Computed values

## MoOCl₄ on Mo(321)
RPBE//rev-vdW-DF2 results
remark: the same calculation in rev-vdW-DF2 missed its lab check
binding energy to the surface (negative if bound): -4.65 eV
ΔE_form (ref. Mo(s), HCl(g), H₂O(g), H₂(g)): -5.33 eV

## a-InGaZnO₄ model prepared by cooling at 3 K/ps, O atom (bonded to 2 In and 2 Zn; to 2 In and 1 Zn without the defect; 2.46 Å from the defect) at interstitial H (charge -1; as H on metal; nearest metals Zn at 1.8 Å, In at 1.9 Å, Zn at 2.5 Å, In at 3.4 Å and Zn at 3.5 Å)
r2SCAN results
remark: such values missed their lab check; a learned potential made the glass; usually not the lowest form at this charge; includes a lasting rearrangement of the glass
electric quadrupole coupling constant C_Q of the O-17 nucleus: -2.05 MHz
η_Q: 0.71

## α-cristobalite SiO₂(101) with 4.9 Q3 silanols per nm², etch step (*O)3Si(CH3) + F(g) → (*O)3Si(CH2•) + HF(g) (F• taking H), 1.63 nm² surface cell
r2SCAN+rVV10 results
remark: not checked against measurements
E_rxn, isolated reactants to isolated products: -1.45 eV
ΔE from separated reactants to adsorbed products, prior to desorption: -2.07 eV
energy of the desorbed gaseous product relative to its adsorbed state: 0.62 eV

## reaction Ru(CH2CHCHCH2)(PhEt)* + O* → Ru(PhEt)* + CH2CHCHCH2O* on Ru(10-15), PhEt: ethylbenzene
r2SCAN+rVV10//rev-vdW-DF2 results
remark: this method puts whole depositions too far uphill
surface reaction energy ΔE, each adsorbate in its own cell: -0.86 eV